Computed values

RPBE//rev-vdW-DF2 predicts that HCOOH* dissociation to COOH* + H* on O/Ru(0001) with 9.8 O atoms/nm² (surface cell area 1.02 nm²) (remark: the barrier may be too high, as the path starts above the reactants' lowest state; any barrier to entering the layer is left out) has an apparent activation energy relative to the gas-phase reactant of 1.15 eV.